Computed values

Task: estimate the r2SCAN result for hexagonal Laves phase MoBe2.
Answer: net spin moment 0.00 μB/atom

Task: estimate the r2SCAN+rVV10 result for AgAuS [Cmme].
Answer: net spin moment 0.00 μB/atom

Task: estimate the r2SCAN+rVV10 result for AgBi(IO3)4 [Cc].
Answer: net spin moment 0.00 μB/atom

Q: What does HSE06 give for KCuO2 (potassium cuprate(III)) [Cmcm]?
A: The net spin moment is 0.00 μB/atom.

Task: estimate the HSE06 result for BaSn2O5 [Cmmm].
Answer: net spin moment 0.00 μB/atom

Q: What does r2SCAN+rVV10 give for YTi2Ga4 [I4/mmm]?
A: The net spin moment is 0.00 μB/atom.

Task: estimate the r2SCAN result for SrCuSi [P213].
Answer: net spin moment 0.00 μB/atom

Task: estimate the HSE06 result for NaBeAs [P63/mmc].
Answer: net spin moment 0.00 μB/atom

Q: What does r2SCAN+rVV10 give for Y3Rh2Si3 [Cmcm]?
A: The net spin moment is 0.00 μB/atom.

Task: estimate the r2SCAN result for CuWO2(AsO4) [Pnma].
Answer: net spin moment 0.00 μB/atom

Q: What does r2SCAN give for Na3AlF6 (sodium hexafluoroaluminate) [R3]?
A: The net spin moment is 0.00 μB/atom.

Task: estimate the r2SCAN+rVV10 result for CsCrI3 (cesium chromium triiodide) [Pm-3m].
Answer: net spin moment 0.80 μB/atom

Task: estimate the r2SCAN result for RhSiS [P21/c].
Answer: net spin moment 0.00 μB/atom

Task: estimate the r2SCAN result for delafossite CuCoO2 [R-3m].
Answer: net spin moment 0.00 μB/atom

Task: estimate the r2SCAN result for Ta2N3 [Cmcm].
Answer: net spin moment 0.00 μB/atom

Q: What does r2SCAN give for Li2Al2Si [Fdd2]?
A: The net spin moment is 0.00 μB/atom.

Task: estimate the HSE06 result for ZnAlAsSe [Pmm2].
Answer: net spin moment 0.00 μB/atom

Q: What does r2SCAN give for MgIr2Ga [Fm-3m]?
A: The net spin moment is 0.00 μB/atom.

Task: estimate the r2SCAN result for Th5SbTe4 [I4/m].
Answer: net spin moment 0.00 μB/atom

Q: What does r2SCAN give for Zr6FeSb2 [P-62m]?
A: The net spin moment is 0.00 μB/atom.

Task: estimate the r2SCAN result for Tc4Fe2GeSb [R-3m].
Answer: net spin moment 0.00 μB/atom

Task: estimate the r2SCAN+rVV10 result for Mg2SnSe4 [Pnma].
Answer: net spin moment 0.00 μB/atom

Q: What does r2SCAN give for Cs3GaTe3 [P63/m]?
A: The net spin moment is 0.00 μB/atom.

Q: What does vdW-DF-cx give for Ba2AsBr [R-3m]?
A: The net spin moment is 0.00 μB/atom.

Q: What does r2SCAN+rVV10 give for YAg2ScF12 [P-1]?
A: The net spin moment is 0.00 μB/atom.

Q: What does r2SCAN+rVV10 give for Nb2TeI3 [C2/m]?
A: The net spin moment is 0.00 μB/atom.

Q: What does r2SCAN give for LiPbO(OH) [Pmn21]?
A: The net spin moment is 0.00 μB/atom.

Task: estimate the r2SCAN+rVV10 result for LiAlH4 (lithium aluminum hydride) [Cmmm].
Answer: net spin moment 0.00 μB/atom

Task: estimate the r2SCAN result for CuGa5Ti2O12 [Pbam].
Answer: net spin moment 0.00 μB/atom

Q: What does HSE06 give for LiSrP [P-6m2]?
A: The net spin moment is 0.00 μB/atom.

Q: What does r2SCAN give for Li5MgGaAl [R3m]?
A: The net spin moment is 0.00 μB/atom.

Task: estimate the r2SCAN result for TaIrAl2 [Fm-3m].
Answer: net spin moment 0.58 μB/atom